Within LAK on r2SCAN geometries, Si (Fd-3m) with Cd on 1.56% of the Si sites (7.7×10²⁰ cm⁻³) (periodic array of neutral dopants, at the undoped r2SCAN lattice, no spin-orbit coupling) (remark: not checked against measurements; its carriers are neither clearly free nor bound; the valence band edge is ill-defined) is found to have a calculated majority-spin in-gap impurity band centroid above the valence band edge of 0.11 eV, a calculated E_min − E_VBM for the majority-spin impurity band in the gap of -0.06 eV, a calculated upper limit of the majority-spin band of impurity gap states above the valence-band maximum (VBM) of 0.31 eV, a majority-spin in-gap impurity band (IB) filling factor of 95 %, an in-gap IB weight on Cd (majority spin, ↑) of 15 % and a fraction of the majority-spin in-gap impurity band localized on the nearest neighbors of Cd of 25 %.

Within DD-PBE0 on HSE06 geometries, an Ag substitutional on Hf in monoclinic HfO₂ (charge +2, spin 1/2, about C1 symmetry, nucleus: Hf with 7 O at 2.02 to 2.24 Å, 2.15 Å from the atom with the most spin) is found to have a Voronoi spin population of the atom of -0.011 electrons.

polar orthorhombic ZrO₂ (space group 29) with cation-site Zn at 3.12% and compensating O vacancies on 1.56% of the O sublattice ((001) layer under equibiaxial strain of 0%, one Zr₃₁ZnO₆₃ special quasi-random cell, domain-wall-free switching through Pbcm with oxygen displaced across the cation layers) was studied in DFT-LDA (remark: the same calculation in r2SCAN+rVV10 missed its lab check; real films switch at far lower fields), where its intrinsic switching field from the maximum slope of the energy path, forward equals 14.4 MV/cm and its ideal coercive field from the steepest point of the switching energy profile, backward equals 14.4 MV/cm.

Within HSE06 hybrid DFT, a complex of a N substitutional on O and a N substitutional on O in ZnGaInO₄ (P2/m) (Ga and Zn ordered in rows, charge +1, spin 1/2, on the O site with 2 Ga and 2 Zn at a mean 1.99 Å and the O site with 2 Ga and 2 Zn at a mean 1.99 Å, about C2h symmetry, nucleus: O with 1 Zn at 2.01 Å and 3 In at 2.17 to 2.20 Å, 3.44 Å from the atom with the most spin, mean of 4 alike) is found to have an isotropic hyperfine parameter a for ¹⁷O of -2.06 MHz, a ¹⁷O dipolar hyperfine coupling T (A∥ = a_iso + 2T) of -0.79 MHz, an e²qQ/h for ¹⁷O of -1.10 MHz, an asymmetry parameter η of 0.23, a Voronoi spin population of the atom of 0.004 electrons and an integrated p spin density inside the atomic PAW sphere of 0.003 electrons.

Within PBE0-D3(BJ)//ωB97X-D3(BJ), the gas-phase reaction HfCp2Cl2 + Si(OSiH3)3 → HfCp2Cl + SiCl(OSiH3)3 (second reactant: a molecular model of an E′ centre, which is a threefold Si with an unpaired electron; surface modeled: silica) (remark: not checked against measurements; strong spin-orbit coupling is left out) is found to have a 298 K reaction enthalpy of -45.0 kJ/mol.

N in an interstitial position in ZrHfO₄ (Pc) (spin magnetic moments of 0 and 1 μB in charge states +1 and 0, respectively) was studied in DD-r2SCAN (remark: a lower electronic state was found; such values missed their lab check), where its optical ionization energy (vertical) for electron detrapping from charge 0 equals 5.68 eV.

Within PBEsol on HSE06 geometries, substitutional Zn in cubic diamond (C) (charge -1, spin 1/2, about C3v symmetry, nucleus: C with 4 C at 1.53 to 1.55 Å, 2.35 Å from the atom with the most spin, mean of 3 alike) (remark: a mean over unlike nuclei or directions) is found to have a carbon-13 contact hyperfine coupling of 24.3 MHz, a dipolar ¹³C hyperfine coupling constant T (A∥ = a_iso + 2T) of 4.35 MHz and a Voronoi spin population of the atom of 0.033 electrons.

A Ga atom (neighbours O at 1.78, 1.84 and 1.90 Å; nearest metal Zn at 2.68 Å; 1.56 Å from the defect) with the most spin in its sphere at an O vacancy (charge +1; the missing O was bonded to 2 Ga and 1 Zn; nearest metals Ga at 1.6 Å, Ga at 2.0 Å, Zn at 2.4 Å, Zn at 3.1 Å and Zn at 3.2 Å) in amorphous Ga-Zn oxide (Ga:Zn = 1:1) was studied in HSE06 on r2SCAN geometries (remark: not checked against measurements; a learned potential made the glass; this method's Ga and In couplings were 30 to 70% too small in two measured radicals; the isotropic part lacks core polarization; this form is never the stable one in HSE06), where its isotropic average Tr(A)/3 of the ⁶⁹Ga hyperfine tensor equals 1781 MHz, its smallest-magnitude principal value of the ⁶⁹Ga hyperfine tensor equals 1700 MHz, its ⁶⁹Ga hyperfine coupling Ayy (intermediate-magnitude principal value) equals 1702 MHz and its largest-magnitude principal value of the ⁶⁹Ga hyperfine tensor equals 1942 MHz.

Within ωB97M-V//r2SCAN+rVV10, iPrOH adsorbed on Si(111), with one CH3 on each top Si atom (0.87 intact molecules per nm²) (remark: not checked against measurements) is found to have an adsorption energy, negative when adsorption is favourable of -0.30 eV.

Within PBEsol on HSE06 geometries, a complex of a vacancy on the Al sublattice and a Ge substitutional on Al in 2H-AlN (charge +1, spin 3/2, about Cs symmetry, nucleus: Al with 4 N at 1.87 to 1.88 Å, 1.88 Å from the atom with the most spin, mean of 2 alike) is found to have a Voronoi spin population of the atom of 0.003 electrons.

the MoO₂I₂ + Si₂Cl₆ → MoO₂(SiCl₃)I + SiCl₃I silylation transition state in the gas phase (singlet reaction channel) was studied in ωB97X-D3(BJ), where its unsigned imaginary frequency νi equals 125 cm⁻¹, its d(Mo–Si) of the additional bond between the reactants equals 3.12 Å, its Mayer bond order of the additional Mo–Si bond between the two reactants equals 0.23, its d(Mo–Cl) of the additional bond between the reactants equals 2.80 Å, its Mayer bond order of the additional Mo–Cl bond between the two reactants equals 0.31 and its sum of Hirshfeld charges on the atoms of the first reactant equals 0.00 e.

An O atom (bonded to 1 Ga and 3 Zn; 2.74 Å from the defect) at an O vacancy holding two H (charge 0; as two H on metals; the missing O was bonded to 2 Ga and 2 Zn; nearest metals Ga at 2.2 Å, Ga at 2.4 Å, Zn at 2.5 Å, Zn at 2.6 Å and Ga at 3.6 Å) in a-GaZnO (Ga:Zn = 2:1) was studied in LAK on r2SCAN geometries (remark: such values missed their lab check; a learned potential made the glass), where its ¹⁷O quadrupolar coupling constant C_Q equals -2.18 MHz.

A Bi substitutional on Al in AlGaSb₂ (P4̄m2) (atomically ordered alloy) was studied in HSE06 hybrid DFT, where its lowest value of q among the stable charge states equals 0.00 e.

Within RPBE + harmonic transition-state theory on rescaled rev-vdW-DF2 geometries and vibrations, inward diffusion of P at the Si-terminated TaSi2(10-12) surface (1.0 P atoms/nm², from its most stable site on the surface to that up to 2.15 Å deep) (remark: not checked against measurements; rough, as the saddle is mainly a motion of other atoms) is found to have a decimal logarithm of the rate constant k in reciprocal seconds at 200 °C of -33.8, a decimal logarithm of the rate constant k in reciprocal seconds at 300 °C of -25.7 and a decimal logarithm of the rate constant k in reciprocal seconds at 400 °C of -20.0.

Ir on Si's site in NiSi2 (Fm-3m) (rich limits set by the pure elements or spontaneous vacancies, ignoring other compounds) was studied in optB86b-vdW on r2SCAN geometries (remark: not checked against measurements; may not be converged with the cell's size), where its dissolution energy of Ir from bulk Ir (Ni-rich) equals -1.02 eV and its dissolution energy of Ir from bulk Ir (Si-rich) equals -0.53 eV.

Within LAK on r2SCAN geometries, an O atom (bonded to 2 In and 2 Zn; 2.77 Å from the defect) at an O vacancy with one H 2.0 Å away (charge -1; as H on metal; the missing O was bonded to 1 In and 3 Zn; the metals nearest to the vacant site are In at 1.6 Å, Zn at 1.9 Å, Zn at 2.1 Å, Zn at 2.6 Å and Zn at 3.3 Å) in amorphous In-Zn oxide (In:Zn = 1:1) (remark: such values missed their lab check; a learned potential made the glass; it may ionize in a larger cell; metals trap two of the electrons, and in HSE06 such forms are almost never as stable as charge +1; the sign means little, as η is near 1) is found to have a ¹⁷O quadrupolar coupling constant C_Q of 1.30 MHz.